When Ni3Zn18Si19P40 [P1] is calculated with r2SCAN, the maximum on-site magnetic moment is 0.68 μ_B and the magnetisation μ_0M is 0.00 T.
When Ir10Au22Be15 [P2/m] (compare: mixture) is calculated with RPBE against the same mixture relaxed again, the RPBE energy relative to the mixture of competing phases is 10 meV/atom.
When the (011) surface plane of Gd8AgGa7O24 [P-1] is calculated with r2SCAN, the surface energy σ is 1.28 J/m2.
We ran r2SCAN+rVV10 on PdH2S4 [C2/m] and found that its mean atomic volume is 16.9 A^3/atom.
When Ca4Bi6O13 [Amm2] is calculated with r2SCAN, the mean atomic volume is 16.3 A^3/atom.
We ran r2SCAN on Na8Ta9N18 [C2/m] and found that its E_f is -1.06 eV/atom.
We ran r2SCAN on CsTi15O6N12 [P-31m] and found that its mean atomic volume is 11.6 A^3/atom.
We ran r2SCAN+rVV10 on KTi3SnSb2 [P-3m1] and found that its mean atomic volume is 25.1 A^3/atom.
When Tl2CdO2 [P-3m1] is calculated with r2SCAN, the total magnetic moment per atom is 0.00 Bohr magnetons per atom.
We ran derived from a search for surface states (r2SCAN) on CaMg2AsP [P21/c] and found that its surface-to-bulk band gap ratio (semilocal DFT) is 100 %.
We ran r2SCAN on the (111) surface plane of Cu2PdMoTe4 [P-42m] (remark: may be polar) and found that its surface energy σ is 0.62 J/m2.
We ran G0W0@r2SCAN, before the exciton on K2Sn2O3 [I213] and found that its one-shot GW bandgap before subtracting the exciton binding energy is 2.61 eV.
When Fe2Ga(AsO4)3 [C2] is calculated with HSE06, the E_f is -1.51 eV/atom.
We ran r2SCAN on CdZnSiO4 [Pnma] and found that its total magnetic moment per atom is 0.00 Bohr magnetons per atom.
When Li3Au5 [Cmmm] is calculated with r2SCAN, the mean atomic volume is 15.7 A^3/atom.
We ran r2SCAN on Ir9Zn5GaSi3 [P3m1] and found that its total magnetic moment per atom is 0.00 Bohr magnetons per atom.
We ran r2SCAN+rVV10 on In2SiO5 [Pnnm] and found that its theoretical density is 4.95 g cm⁻³, its energy relative to competing phases is 88 meV/atom and its atomization energy per atom is 5.31 eV/atom.
We ran r2SCAN on Zr3B4Bi2 [P-6m2] and found that its computed bandgap is 0.00 eV.
We ran r2SCAN+rVV10 on Na7TlCl8 [P4/mmm] and found that its computed bandgap is 2.88 eV.
We ran r2SCAN+U on the (100) surface plane of cesium chromate (Cs2CrO4) [C2/m] (without spin polarization) and found that its ionisation energy is 4.91 eV.
When Ag2AlBSe4 [I-4] is calculated with r2SCANh, the mean atomic volume is 21.8 A^3/atom.
We ran r2SCAN on orthorhombic BaCl2 [Pnma] and found that its theoretical density is 3.89 g cm⁻³, its energy relative to competing phases is -2876 meV/atom and its atomization energy per atom is 4.49 eV/atom. Experimentally, it has a density of 3.86 g/cm³ (anhydrous) and a cohesive energy of 305.5 kcal/mol (experimental atomization energy per formula unit).
We ran r2SCAN on the (20-25) surface plane of Y2WIr3 [R-3m] and found that its surface energy σ is 2.16 J/m2.
When the (101) surface plane of ordered ZnSn0.5Si0.5As2 [I-4] is calculated with r2SCAN, the surface energy σ is 0.73 J/m2.